Relaxed structures from a DFT study of CH3CH2OH adsorbed on Mo(110) precovered with 2.3 (EtCp) per nm²

They can include metastable forms and reference structures, such as a clean host or a free molecule. Learned potentials proposed many of the starting structures, and made any amorphous part.

A slab (C30H42Mo100O), relaxed in rev-vdW-DF2 with the first 50 atoms held:
173
Lattice="13.6343 0 0 -4.5448 12.8545 0 0 0 25" pbc="T T F"
Mo 0 0 6
Mo 2.727 0 6
Mo 5.454 0 6
Mo 8.181 0 6
Mo 10.907 0 6
Mo -0.909 2.571 6
Mo 1.818 2.571 6
Mo 4.545 2.571 6
Mo 7.272 2.571 6
Mo 9.998 2.571 6
Mo -1.818 5.142 6
Mo 0.909 5.142 6
Mo 3.636 5.142 6
Mo 6.363 5.142 6
Mo 9.089 5.142 6
Mo -2.727 7.713 6
Mo 0 7.713 6
Mo 2.727 7.713 6
Mo 5.454 7.713 6
Mo 8.181 7.713 6
Mo -3.636 10.284 6
Mo -0.909 10.284 6
Mo 1.818 10.284 6
Mo 4.545 10.284 6
Mo 7.272 10.284 6
Mo 0.909 1.286 8.226
Mo 3.636 1.286 8.226
Mo 6.363 1.286 8.226
Mo 9.089 1.286 8.226
Mo 11.816 1.286 8.226
Mo 0 3.856 8.226
Mo 2.727 3.856 8.226
Mo 5.454 3.856 8.226
Mo 8.181 3.856 8.226
Mo 10.907 3.856 8.226
Mo -0.909 6.427 8.226
Mo 1.818 6.427 8.226
Mo 4.545 6.427 8.226
Mo 7.272 6.427 8.226
Mo 9.999 6.427 8.226
Mo -1.818 8.998 8.226
Mo 0.909 8.998 8.226
Mo 3.636 8.998 8.226
Mo 6.363 8.998 8.226
Mo 9.089 8.998 8.226
Mo -2.727 11.569 8.226
Mo 0 11.569 8.226
Mo 2.727 11.569 8.226
Mo 5.454 11.569 8.226
Mo 8.181 11.569 8.226
Mo 0.008 0.009 10.424
Mo 5.474 0.014 10.444
Mo 4.526 2.568 10.44
Mo 7.258 2.602 10.447
Mo 9.993 2.563 10.439
Mo 3.639 5.112 10.441
Mo -1.804 5.164 10.444
Mo 0.021 7.721 10.428
Mo 5.462 7.707 10.403
Mo -0.917 10.273 10.445
Mo 7.259 10.265 10.447
Mo 1.811 2.563 10.473
Mo 12.711 2.584 10.478
Mo 0.923 5.142 10.46
Mo 9.112 5.128 10.475
Mo 6.362 5.161 10.462
Mo -2.734 7.729 10.464
Mo 2.739 7.7 10.463
Mo 8.199 7.693 10.465
Mo 1.798 10.294 10.464
Mo 4.52 10.286 10.462
Mo 9.975 10.295 10.473
Mo -1.804 12.834 10.473
Mo 3.656 12.85 10.458
Mo 6.384 12.838 10.471
Mo 9.114 1.262 12.541
Mo 11.828 1.28 12.542
Mo 0.917 8.946 12.549
Mo -1.839 9.007 12.541
Mo -2.745 11.565 12.544
Mo 6.352 1.238 12.603
Mo 0.923 1.297 12.557
Mo 8.178 3.804 12.567
Mo -0.9 6.394 12.602
Mo 1.832 6.399 12.592
Mo 7.289 6.372 12.587
Mo 4.563 6.52 12.642
Mo 3.596 9.031 12.572
Mo 6.374 9.034 12.58
Mo 3.677 1.235 12.672
Mo 5.472 3.844 12.705
Mo 10.882 3.827 12.728
Mo -0.019 3.882 12.72
Mo 2.774 3.893 12.669
Mo 10.04 6.434 12.72
Mo 9.036 8.967 12.715
Mo -0.028 11.516 12.721
Mo 5.459 11.531 12.714
Mo 2.712 11.594 12.724
Mo 8.211 11.6 12.709
C 3.369 5.445 14.518
C 5.724 5.67 14.516
C 6.46 0.081 14.639
C 5.248 0.97 14.636
C 3.998 4.06 14.634
C -0.773 5.262 14.644
C -1.98 6.167 14.635
C 7.457 9.265 14.627
C 6.235 10.153 14.621
C 4.069 0.078 14.709
C -1.305 3.873 14.725
C 10.47 5.277 14.734
C 8.623 10.175 14.737
C 1.396 11.543 14.744
C 6.74 11.545 14.727
C 5.46 4.239 14.796
C 4.47 6.442 14.753
C 10.883 3.895 14.942
H 6.677 6.101 14.895
C 8.179 11.544 14.933
C -0.05 11.557 14.941
H 8.241 2.845 14.993
H 1.471 2.599 15.129
H 2.441 5.654 15.074
H 3.226 8.969 15.131
H 3.126 0.422 15.152
H -0.734 3.06 15.187
H 3.523 3.271 15.225
H 9.521 5.63 15.157
H -1.944 7.078 15.24
H 7.435 8.36 15.244
H -0.081 8.739 15.159
H 9.575 9.848 15.172
H 5.379 9.86 15.233
H 1.995 10.74 15.179
H 6.136 12.349 15.166
H 7.312 0.382 15.259
H 5.266 1.86 15.267
H 0.066 5.553 15.285
H 6.038 3.685 15.54
H -1.864 10.563 15.487
H 13.091 0.707 15.55
H 10.505 1.907 15.642
H -3.661 12.545 15.556
C 8.897 12.544 15.797
C 10.218 2.941 15.908
C -0.833 10.661 15.874
O 1.682 2.251 16.032
C 8.702 3.054 15.985
C 4.43 7.353 15.955
H 2.287 7.753 16.01
H 5.371 7.926 15.99
C 3.243 8.298 16.015
C -0.232 9.283 16.114
H 8.382 4.058 16.306
H 1.768 4.252 16.64
H 0.739 9.356 16.622
H 8.284 2.327 16.698
H -0.894 8.671 16.746
H -0.919 11.184 16.848
H 10.639 3.131 16.917
H 4.432 6.718 16.866
H 3.274 8.928 16.919
C 1.458 3.261 17.021
H 0.38 3.326 17.27
C 8.702 12.276 17.295
H 9.085 11.281 17.572
H 7.636 12.313 17.569
H 0.148 0.174 17.893
H 3.341 2.885 18.014
C 2.267 2.901 18.251
H 1.982 1.905 18.621
H 2.096 3.631 19.055

A slab (C30H42Mo100O), relaxed in rev-vdW-DF2 with the first 50 atoms held:
173
Lattice="13.6343 0 0 -4.5448 12.8545 0 0 0 25" pbc="T T F"
Mo 0 0 6
Mo 2.727 0 6
Mo 5.454 0 6
Mo 8.181 0 6
Mo 10.907 0 6
Mo -0.909 2.571 6
Mo 1.818 2.571 6
Mo 4.545 2.571 6
Mo 7.272 2.571 6
Mo 9.998 2.571 6
Mo -1.818 5.142 6
Mo 0.909 5.142 6
Mo 3.636 5.142 6
Mo 6.363 5.142 6
Mo 9.089 5.142 6
Mo -2.727 7.713 6
Mo 0 7.713 6
Mo 2.727 7.713 6
Mo 5.454 7.713 6
Mo 8.181 7.713 6
Mo -3.636 10.284 6
Mo -0.909 10.284 6
Mo 1.818 10.284 6
Mo 4.545 10.284 6
Mo 7.272 10.284 6
Mo 0.909 1.286 8.226
Mo 3.636 1.286 8.226
Mo 6.363 1.286 8.226
Mo 9.089 1.286 8.226
Mo 11.816 1.286 8.226
Mo 0 3.856 8.226
Mo 2.727 3.856 8.226
Mo 5.454 3.856 8.226
Mo 8.181 3.856 8.226
Mo 10.907 3.856 8.226
Mo -0.909 6.427 8.226
Mo 1.818 6.427 8.226
Mo 4.545 6.427 8.226
Mo 7.272 6.427 8.226
Mo 9.999 6.427 8.226
Mo -1.818 8.998 8.226
Mo 0.909 8.998 8.226
Mo 3.636 8.998 8.226
Mo 6.363 8.998 8.226
Mo 9.089 8.998 8.226
Mo -2.727 11.569 8.226
Mo 0 11.569 8.226
Mo 2.727 11.569 8.226
Mo 5.454 11.569 8.226
Mo 8.181 11.569 8.226
Mo 0.008 0.009 10.424
Mo 5.474 0.015 10.444
Mo 4.524 2.568 10.448
Mo 9.991 2.564 10.44
Mo 3.639 5.112 10.444
Mo -1.805 5.164 10.443
Mo 0.021 7.722 10.424
Mo 5.46 7.706 10.408
Mo -0.916 10.272 10.441
Mo 7.258 10.264 10.447
Mo 8.201 0 10.458
Mo 1.811 2.561 10.469
Mo 7.253 2.603 10.453
Mo 12.711 2.584 10.476
Mo 0.924 5.142 10.457
Mo 9.111 5.128 10.478
Mo 6.361 5.16 10.466
Mo 2.741 7.698 10.46
Mo 8.196 7.692 10.47
Mo 10.9 7.73 10.466
Mo 1.803 10.294 10.456
Mo 4.522 10.286 10.461
Mo 9.974 10.294 10.473
Mo -1.803 12.834 10.47
Mo 6.384 12.84 10.471
Mo 9.114 1.267 12.54
Mo 11.826 1.283 12.54
Mo 0.92 8.944 12.535
Mo -1.836 9.006 12.545
Mo -2.741 11.565 12.537
Mo 6.341 1.237 12.613
Mo 0.928 1.298 12.553
Mo 8.173 3.809 12.572
Mo -0.897 6.398 12.602
Mo 1.829 6.398 12.591
Mo 7.285 6.375 12.595
Mo 4.562 6.512 12.644
Mo 3.599 9.027 12.568
Mo 6.375 9.038 12.589
Mo 3.676 1.228 12.678
Mo 5.468 3.848 12.722
Mo 10.885 3.83 12.729
Mo -0.02 3.882 12.711
Mo 2.766 3.892 12.663
Mo 10.039 6.433 12.721
Mo 9.04 8.973 12.716
Mo -0.017 11.505 12.701
Mo 5.464 11.532 12.717
Mo 2.724 11.597 12.713
Mo 8.216 11.61 12.712
C 3.303 5.422 14.528
C 6.45 0.083 14.638
C 5.202 0.928 14.646
C -0.754 5.26 14.642
C 5.664 5.638 14.562
C -1.961 6.164 14.632
C 7.466 9.284 14.634
C 6.248 10.176 14.63
C -1.281 3.871 14.727
C 3.925 4.037 14.652
C 10.487 5.271 14.726
C 8.635 10.194 14.728
C 1.438 11.527 14.716
C 6.754 11.569 14.729
C -0.484 12.842 14.728
C 5.387 4.209 14.825
C 4.409 6.417 14.759
C 10.906 3.89 14.943
C -0.006 11.48 14.913
C 8.198 11.568 14.926
H 8.257 2.848 14.981
H 6.61 6.062 14.955
H 3.265 9.026 15.048
H 2.378 5.626 15.09
H 9.533 5.612 15.145
H 3.094 0.284 15.152
H -0.693 3.066 15.183
H 3.425 3.257 15.237
H -1.917 7.074 15.241
H 7.439 8.38 15.249
H 5.394 9.883 15.246
H 9.591 9.873 15.156
H 2.057 10.737 15.152
H 6.151 12.373 15.169
H 7.287 0.405 15.267
H 5.196 1.814 15.282
H 0.091 5.551 15.275
H -0.287 9.451 15.539
H -1.77 10.403 15.484
H 13.102 0.713 15.606
H 10.512 1.907 15.649
H 5.97 3.64 15.554
H -3.64 12.551 15.557
C -0.702 10.45 15.768
C 8.92 12.546 15.817
C 10.23 2.944 15.907
C 4.349 7.362 15.936
H 2.215 7.864 15.878
C 3.199 8.358 15.934
C 8.712 3.07 15.973
H 5.31 7.901 15.992
H 9.698 7.767 16.229
H 8.401 4.082 16.274
H 8.285 2.352 16.69
H 3.216 8.995 16.833
H 10.644 3.135 16.92
O 8.123 6.686 16.89
H 4.293 6.75 16.863
C 9.263 7.506 17.206
C -0.572 10.747 17.27
C 8.744 12.219 17.307
H 9.145 11.219 17.538
H -1.015 11.723 17.518
H 10.629 5.867 17.578
H 0.485 10.769 17.576
H 7.679 12.228 17.588
H 7.656 6.477 17.717
H 8.933 8.449 17.682
H 0.182 0.096 17.938
H -1.085 9.978 17.869
C 10.283 6.787 18.071
H -2.477 7.434 18.248
H 9.858 6.523 19.052

A slab (C30H42Mo100O), relaxed in rev-vdW-DF2 with the first 50 atoms held:
173
Lattice="13.6343 0 0 -4.5448 12.8545 0 0 0 25" pbc="T T F"
Mo 0 0 6
Mo 2.727 0 6
Mo 5.454 0 6
Mo 8.181 0 6
Mo 10.907 0 6
Mo -0.909 2.571 6
Mo 1.818 2.571 6
Mo 4.545 2.571 6
Mo 7.272 2.571 6
Mo 9.998 2.571 6
Mo -1.818 5.142 6
Mo 0.909 5.142 6
Mo 3.636 5.142 6
Mo 6.363 5.142 6
Mo 9.089 5.142 6
Mo -2.727 7.713 6
Mo 0 7.713 6
Mo 2.727 7.713 6
Mo 5.454 7.713 6
Mo 8.181 7.713 6
Mo -3.636 10.284 6
Mo -0.909 10.284 6
Mo 1.818 10.284 6
Mo 4.545 10.284 6
Mo 7.272 10.284 6
Mo 0.909 1.286 8.226
Mo 3.636 1.286 8.226
Mo 6.363 1.286 8.226
Mo 9.089 1.286 8.226
Mo 11.816 1.286 8.226
Mo 0 3.856 8.226
Mo 2.727 3.856 8.226
Mo 5.454 3.856 8.226
Mo 8.181 3.856 8.226
Mo 10.907 3.856 8.226
Mo -0.909 6.427 8.226
Mo 1.818 6.427 8.226
Mo 4.545 6.427 8.226
Mo 7.272 6.427 8.226
Mo 9.999 6.427 8.226
Mo -1.818 8.998 8.226
Mo 0.909 8.998 8.226
Mo 3.636 8.998 8.226
Mo 6.363 8.998 8.226
Mo 9.089 8.998 8.226
Mo -2.727 11.569 8.226
Mo 0 11.569 8.226
Mo 2.727 11.569 8.226
Mo 5.454 11.569 8.226
Mo 8.181 11.569 8.226
Mo 0.009 0.008 10.424
Mo 5.474 0.015 10.444
Mo 4.524 2.568 10.448
Mo 9.991 2.564 10.437
Mo 3.64 5.112 10.445
Mo -1.806 5.163 10.446
Mo 0.02 7.72 10.427
Mo 5.46 7.707 10.408
Mo -0.916 10.271 10.442
Mo 7.258 10.264 10.446
Mo 8.202 0.002 10.46
Mo 1.813 2.56 10.468
Mo 7.255 2.604 10.45
Mo 12.714 2.582 10.472
Mo 0.922 5.142 10.461
Mo 9.109 5.132 10.472
Mo 6.358 5.163 10.464
Mo -2.733 7.729 10.47
Mo 2.74 7.698 10.461
Mo 8.197 7.693 10.472
Mo 1.802 10.294 10.456
Mo 4.521 10.286 10.46
Mo 9.975 10.293 10.474
Mo -1.803 12.833 10.47
Mo 6.384 12.84 10.471
Mo 9.108 1.275 12.544
Mo 11.828 1.284 12.533
Mo 0.916 8.941 12.538
Mo -1.835 9.004 12.547
Mo -2.74 11.565 12.538
Mo 6.345 1.243 12.618
Mo 0.931 1.299 12.553
Mo 8.174 3.816 12.555
Mo -0.904 6.391 12.617
Mo 1.829 6.399 12.593
Mo 7.284 6.374 12.597
Mo 4.562 6.514 12.646
Mo 3.598 9.028 12.568
Mo 6.375 9.039 12.588
Mo 3.678 1.227 12.679
Mo 5.471 3.847 12.722
Mo 10.887 3.827 12.707
Mo -0.013 3.883 12.705
Mo 2.771 3.893 12.665
Mo 10.039 6.431 12.726
Mo 9.04 8.973 12.718
Mo -0.015 11.504 12.704
Mo 5.463 11.534 12.713
Mo 2.723 11.597 12.713
Mo 8.216 11.611 12.711
C 3.312 5.427 14.529
C 6.449 0.096 14.641
C 5.196 0.932 14.646
C -0.779 5.231 14.649
C 5.671 5.65 14.563
C -1.999 6.122 14.641
C 7.465 9.291 14.631
C 6.243 10.178 14.625
C -1.292 3.84 14.738
C 3.937 4.043 14.655
C 10.459 5.216 14.734
C 8.63 10.205 14.727
C 1.446 11.536 14.716
C 6.743 11.573 14.723
C -0.485 12.839 14.728
C 5.399 4.22 14.826
C 4.414 6.424 14.761
C 10.899 3.842 14.927
C 0.002 11.48 14.914
C 8.187 11.578 14.924
H 6.617 6.075 14.957
H 3.265 9.033 15.046
H 2.384 5.628 15.088
H 3.093 0.275 15.153
H -0.692 3.029 15.168
H 3.439 3.262 15.24
H 9.503 5.532 15.169
H 7.437 8.386 15.246
H 5.391 9.883 15.243
H 9.589 9.891 15.155
H 2.07 10.75 15.152
H 6.138 12.372 15.166
H 7.284 0.424 15.27
H 5.184 1.818 15.282
H 0.061 5.529 15.286
H -1.963 7.029 15.255
H 10.496 1.817 15.497
H 9.083 2.871 15.523
H -1.752 10.402 15.511
H 13.098 0.73 15.582
H 5.987 3.652 15.553
H -0.266 9.452 15.55
H -3.655 12.551 15.58
C 10.16 2.834 15.773
C -0.68 10.452 15.781
C 8.9 12.562 15.816
C 4.351 7.37 15.938
H 2.216 7.869 15.874
C 3.199 8.364 15.932
H 5.311 7.911 15.995
H 9.665 7.818 16.128
H 3.213 9.003 16.83
O 8.241 6.611 16.9
H 4.295 6.76 16.865
C 9.253 7.607 17.128
C 10.358 3.06 17.278
C -0.528 10.757 17.278
C 8.686 12.263 17.308
H 11.427 3.033 17.544
H 8.79 8.543 17.495
H -0.972 11.732 17.528
H 9.956 4.039 17.581
H 0.534 10.787 17.566
H 9.066 11.262 17.565
H 7.616 12.293 17.564
H 10.851 6.246 17.669
H 7.792 6.429 17.743
H 0.12 0.144 17.938
H 9.842 2.283 17.863
H -1.025 9.989 17.892
C 10.35 7.139 18.068
H -2.53 7.932 18.193
H 9.947 6.9 19.065
